## orthorhombic InGeSiP (space group Pmn2_1)
r2SCAN, of the electrons alone, at long wavelengths results
linear birefringence: 0.115
index of refraction: 3.409

## hexagonal W3MoRe2C6 (space group P-6)
r2SCAN results
total magnetic moment per atom: 0.0 μB per atom

## orthorhombic Ti2VC3 (space group Immm)
r2SCAN results
calculated band gap: 0.0 eV

## CdI2-type MgI2 (space group P-3m1)
r2SCAN+rVV10 results
heat of formation: -1.2 eV/atom
lab value: formation enthalpy = -359.8 kJ/mol (298 K)

## orthorhombic Al2GeV2O10 (space group Cmcm)
r2SCAN+U results
heat of formation: -2.5 eV/atom

## orthorhombic RhIrSe3 (space group Pca2_1)
r2SCAN+rVV10 results
ρ: 9.72 g/cm^3
signed distance to the hull of all other phases (positive above): 19 meV per atom
atomisation energy per atom: 4.73 eV/atom

## monoclinic Mg4HfN4 (space group P2/m)
r2SCAN results
splitting between the lowest and next conduction bands at the conduction band minimum: 1.36 eV
closest approach in energy of the top valence band to the next lower band around the VBM: 0.14 eV
hole effective mass in the lightest direction: 0.36 m_0
largest principal effective mass of holes: 8.26 m_0
energy separation between the VBM and the opposite-spin valence band edge: 0.00 eV
energy separation between the highest and second-highest valence bands at the VBM k-point: 0.40 eV

## trigonal YAuTe2 (space group P3m1)
HSE06 results
heat of formation: -1.0 eV/atom

## monoclinic HgCd2ZnAs4 (space group P2_1)
HSE06 results
total magnetic moment per atom: 0.0 μB per atom

## rhombohedral NaVO2 (space group R-3m)
r2SCAN+U results
ρ: 4.21 g/cm^3
signed distance to the hull of all other phases (positive above): -51 meV per atom

## orthorhombic MgCd2S3 (space group Cmc2_1)
HSE06, with r2SCAN's spin-orbit correction results
calculated photodiode band gap: 2.92 eV

## rhombohedral AgTaO3 (space group R-3c)
G0W0 with spin-orbit coupling results
calculated band gap: 3.6 eV

## cubic RhSb3 (space group Im-3)
r2SCAN results
shear elastic modulus: 60 GPa
Young modulus: 149 GPa

## B19 MoIr(011) surface
r2SCAN results
work function φ: 4.6 eV

## hexagonal Ba2Pb(10-11) surface (space group P6_3/mmc)
r2SCAN results
surface energy γ: 0.5 J/m2

## orthorhombic NaGdTaNbO7(011) surface (space group Imma)
r2SCAN results
remark: may be polar
surface energy γ: 1.6 J/m2